First-principles data

At the DFT (PBEsol) level, Ni_{i} diffusion in orthorhombic HfO2 (space group #29) (path: the lowest for long-range travel along one line, charge +2) (remark: the supercell may bias an open shell's anisotropy; not checked against measurements) shows a strain derivative of the migration barrier for biaxial strain in the (001) plane (tensile positive) of -63 meV/% and a change in migration barrier per unit tensile strain, uniaxial stress along [100] of -54 meV/%. According to hybrid DFT (HSE06), Ag_{i} diffusion in monoclinic ZrHfO4 (space group #7) (an ordered alloy, path: the lowest for long-range travel along one line, charge +2) (remark: a rival form or path lies close; the supercell may bias an open shell's anisotropy; not checked against measurements) has a strain derivative of the migration barrier for biaxial strain in the (001) plane (tensile positive) of -82 meV/% and a change in migration barrier per unit tensile strain, uniaxial stress along [100] of -61 meV/%. At the DFT (r2SCAN) level, Ni migration by the interstitial mechanism in beta-Ga2O3 (space group C2/m) (path: the lowest for long-range travel along one line, charge +1) (remark: a rival form or path lies close; the supercell may bias an open shell's anisotropy; not checked against measurements) shows a strain derivative of the migration barrier for biaxial strain in the (001) plane (tensile positive) of 6 meV/% and a change in migration barrier per unit tensile strain, uniaxial stress along [100] of -4 meV/%. At the DFT (PBEsol) level, Ta_{i} diffusion in AlN (path: the lowest for long-range travel within one plane, charge +2) (remark: the supercell may bias an open shell's anisotropy; not checked against measurements) shows a strain derivative of the migration barrier for biaxial strain in the (001) plane (tensile positive) of -30 meV/%, a (∂Em/∂ε)_min over orientations, uniaxial stress along [100], tension positive of -76 meV/% and an upper limit over orientations of the slope of hopping barrier versus tensile strain, uniaxial loading along [100] of 42 meV/%. According to hybrid DFT (HSE06), Mn_{i} diffusion in 4H-SiC (path: the lowest for long-range travel within one plane, charge +2) (remark: the supercell may bias an open shell's anisotropy; not checked against measurements) has a strain derivative of the migration barrier for biaxial strain in the (001) plane (tensile positive) of 84 meV/%, a (∂Em/∂ε)_min over orientations, uniaxial stress along [100], tension positive of 18 meV/% and an upper limit over orientations of the slope of hopping barrier versus tensile strain, uniaxial loading along [100] of 58 meV/%.